DFT results

Rb2AuRhCl6 [Fm-3m] by HSE06 → theoretical band gap 1.02 eV
NaLa3I4 [P63mc] by r2SCAN+rVV10 → theoretical band gap 0.00 eV